DFT results

## tetragonal FePt$_2$Hg (space group P4/mmm)
DFT (PBEsol) results
bulk modulus: 193 GPa

## monoclinic CdHg$_2$In$_3$Sb$_3$Te$_3$ (space group Cm)
MACE-MPA-0 (machine-learned potential) results
remark: without LO-TO splitting
highest-frequency Γ mode without LO–TO splitting: 166 cm⁻¹

## HfZrSi2O8 (space group I-4), -1.2% biaxial strain in the (001) plane
DFT (PBEsol) results
atomic volume: 9.6 A^3/atom

## MoSi (space group Cmcm)
r2SCAN meta-GGA results
resistivity ρ at 300 K: 20.8 uOhm cm